First-principles data

[r2SCAN with spin-orbit coupling in second variation] ReMnRbCl7 (space group #156): orbital moment of the most magnetic atom in r2SCAN = -0.001 μB
[DFT-PBE] Os3ReY2 (space group #194), no spin: bulk modulus = 210 GPa
[r2SCAN+rVV10] La2O2Te (space group P-3m1): formation energy = -3.23 eV/atom
[r2SCAN+rVV10] CaC2 (space group #139): formation energy = -0.14 eV/atom [experimental value: formation enthalpy -59.8 kJ/mol (C11, 298 K)]
[DFT (r2SCAN)] HgPbF4 (space group #70): calculated least direct gap = 3.13 eV
[hybrid DFT (HSE06)] LuHO (space group F-43m): calculated least direct gap = 5.61 eV
[DFT (HSE06)] gamma-FeLiO2 (space group #141): band gap of the HSE06 run from which G0W0 starts = 3.41 eV
[DFT (r2SCAN)] CsSn2O3F3 (space group F222): density = 5.18 g/cm³, cohesive energy = 4.33 eV/atom
[DFT-PBE] CrBaSb3 (space group #63): magnetic moment = 0.00 μB/atom
[hybrid DFT (HSE06)] PtRuZr2Sb2 (space group #122): calculated least direct gap = 1.86 eV
[DFT (r2SCAN)] FeLaBa2S5 (space group #69): density = 4.55 g/cm³, energy above competing phases = 4 meV/atom, cohesive energy = 5.02 eV/atom
[r2SCAN+rVV10] PbB2O3F2 (space group #45): volume = 10.5 Å³/atom
[DFT (r2SCAN)] LaNaSe2 (space group #166): shear modulus = 22 GPa, Young's modulus = 55 GPa
[DFT (r2SCAN)] LaK2S4Cl (space group #122): formation energy = -1.62 eV/atom
[r2SCAN+U] Ti2F5 (space group C2/c): largest atomic moment = 1.36 μB, magnetisation = 0.37 T, lead of parallel spins over the best other order = 4.8 meV per magnetic atom
[DFT-PBE] FeCa2BaTe4I (space group #140): calculated least direct gap = 0.47 eV